{"compound": "bare ruthenium(0001)", "system": "tricarbonyl(trimethylenemethane)ruthenium adsorbed on a full inhibitor layer of butanethiol (bound by BuSH → C4H9S* + ½ H2; 5.7 per nm²), less one molecule per cell,, 1.57 nm² supercell, gas pressure 10 Pa", "method": "transition-state theory on optB88-vdW//r2SCAN+rVV10", "remark": "not checked against measurements; the adsorbed precursor has a lower state, perhaps behind a barrier; with estimated vibrations", "log10 of the equilibrium fractional coverage by the intact molecule at 250 °C, ignoring reactions": -7.8}
{"compound": "bare Cu(111)", "system": "diethyl sulfide adsorbed, 0.88 nm² cell, gas at 10 Pa", "method": "transition-state theory on optB88-vdW//r2SCAN+rVV10", "remark": "not checked against measurements", "log10 of the equilibrium fractional coverage by the intact molecule at 250 °C, ignoring reactions": -3.6}
{"compound": "amorphous Si3N4 with 4.3 NH2 and 4.3 NH per 100 Å² of surface", "system": "dicarbonyl(cyclopentadienyl)(ethyl)ruthenium adsorbed on a full inhibitor layer of acetic acid (bound by AcOH + NH2* → C2H3O2* + NH3; 4.3 per nm²), 1.16 nm² supercell, gas pressure 10 Pa", "method": "transition-state theory on rev-vdW-DF2//r2SCAN+rVV10", "remark": "not checked against measurements; one patch of a glass that a learned potential made; the slab has a lower form; with estimated vibrations", "log10 of the equilibrium fractional coverage by the intact molecule at 250 °C, ignoring reactions": -7.9}
{"compound": "bare molybdenum(110)", "system": "isopropoxodimethylaluminium adsorbed, 1.12 nm² supercell, gas pressure 10 Pa", "method": "transition-state theory on r2SCAN+rVV10", "log10 of the equilibrium fractional coverage by the intact molecule at 250 °C, ignoring reactions": 0.0}
{"compound": "bare tungsten(110)", "system": "tetrakis(dimethylamido)molybdenum adsorbed on a full inhibitor layer of butanethiol (bound by BuSH → C4H9* + S* + ½ H2; 2.7 per nm²), 1.48 nm² supercell, gas pressure 10 Pa", "method": "transition-state theory on rev-vdW-DF2//r2SCAN+rVV10", "remark": "not checked against measurements; with estimated vibrations", "log10 of the equilibrium fractional coverage by the intact molecule at 250 °C, ignoring reactions": -7.1}
{"compound": "non-crystalline HfO2 with 6.7 surface OH groups per square nanometer", "system": "HfCl4 adsorbed on a full inhibitor layer of aniline (bound by aniline + OH* → C6H6N* + H2O; 4.2 per nm²), 1.19 nm² supercell, gas pressure 10 Pa", "method": "transition-state theory on rev-vdW-DF2//r2SCAN+rVV10", "remark": "not checked against measurements; one patch of a glass that a learned potential made; with estimated vibrations", "log10 of the equilibrium fractional coverage by the intact molecule at 250 °C, ignoring reactions": -10.4}
{"compound": "bare TiN(100)", "system": "(1-ethyl-1,4-cyclohexadiene)(ethylbenzene)ruthenium adsorbed on a full inhibitor layer of aniline (bound by aniline → C6H6N* + ½ H2; 4.5 per nm²), 1.78 nm² cell, gas at 10 Pa", "method": "transition-state theory on r2SCAN+rVV10", "remark": "not checked against measurements; its electronic state is in doubt; with estimated vibrations", "log10 of the equilibrium fractional coverage by the intact molecule at 250 °C, ignoring reactions": -10.3}
{"compound": "wurtzite CoO(0001) with 5.7 bridging OH per nm² (a model of cobalt's native oxide)", "system": "tricarbonyl(2,3-dimethylbutadiene)ruthenium adsorbed, 1.40 nm² cell, gas at 10 Pa", "method": "transition-state theory on HSE06-D3(BJ)//r2SCAN+rVV10", "remark": "not checked against measurements", "log10 of the equilibrium fractional coverage by the intact molecule at 250 °C, ignoring reactions": -7.1}
{"compound": "non-crystalline Al2O3 with 7.2 surface OH groups per square nanometer", "system": "trimethylaluminium adsorbed on a full inhibitor layer of bis(dimethylamino)dimethylsilane (bound by SiMe2(NMe2)2 + H* → SiC4H12N* + C2H7N; 1.8 per nm²), 1.11 nm² supercell, gas pressure 10 Pa", "method": "transition-state theory on optB88-vdW//r2SCAN+rVV10", "remark": "not checked against measurements; one patch of a glass that a learned potential made; the slab has a lower form; with estimated vibrations", "log10 of the equilibrium fractional coverage by the intact molecule at 250 °C, ignoring reactions": -0.1}
{"compound": "non-crystalline SiO2 with 4.1 surface OH groups per square nanometer", "system": "(3-aminopropyl)triethoxysilane adsorbed, 1.45 nm² supercell, gas pressure 10 Pa", "method": "transition-state theory on ωB97M-V//r2SCAN+rVV10", "remark": "not checked against measurements; one patch of a glass that a learned potential made; the slab has a lower form", "log10 of the equilibrium fractional coverage by the intact molecule at 250 °C, ignoring reactions": -1.4}
{"compound": "non-crystalline Ta2O5 with 4.7 surface OH groups per square nanometer", "system": "HfCl4 adsorbed on a full inhibitor layer of ethanol (bound by EtOH + OH* → C2H5O* + H2O; 4.7 per nm²), less one molecule per cell,, 1.27 nm² supercell, gas pressure 10 Pa", "method": "transition-state theory on rev-vdW-DF2//r2SCAN+rVV10", "remark": "not checked against measurements; one patch of a glass that a learned potential made; the slab has a lower form; with estimated vibrations", "log10 of the equilibrium fractional coverage by the intact molecule at 250 °C, ignoring reactions": -3.5}
{"compound": "Ru(0001) surface covered by disordered RuO2 with 3.8 OH/nm² (Ru native-oxide model)", "system": "HfCl4 adsorbed on a full inhibitor layer of acetylacetone (enol) (bound by Hacac + OH* → C5H7O2* + H2O; 2.5 per nm²), less one molecule per cell,, 1.57 nm² supercell, gas pressure 10 Pa", "method": "transition-state theory on rev-vdW-DF2//r2SCAN+rVV10", "remark": "not checked against measurements; its electronic state is in doubt; one patch of a glass that a learned potential made; with estimated vibrations", "log10 of the equilibrium fractional coverage by the intact molecule at 250 °C, ignoring reactions": -0.1}
{"compound": "pristine C54-TiSi2(001)", "system": "tricarbonyl(trimethylenemethane)ruthenium adsorbed on a full inhibitor layer of butanethiol (bound by BuSH → C4H9S* + H*; 5.1 per nm²), less one molecule per cell,, 1.57 nm² supercell, gas pressure 10 Pa", "method": "transition-state theory on optB88-vdW//r2SCAN+rVV10", "remark": "not checked against measurements; the slab has a lower form; with estimated vibrations", "log10 of the equilibrium fractional coverage by the intact molecule at 250 °C, ignoring reactions": -7.6}
{"compound": "Cu2O(100) with 5.6 bridging OH per nm² (a model of copper's native oxide)", "system": "tetrakis(ethylmethylamido)hafnium adsorbed, 1.43 nm² cell, gas at 10 Pa", "method": "transition-state theory on HSE06-D3(BJ)//r2SCAN+rVV10", "remark": "not checked against measurements", "log10 of the equilibrium fractional coverage by the intact molecule at 250 °C, ignoring reactions": -2.9}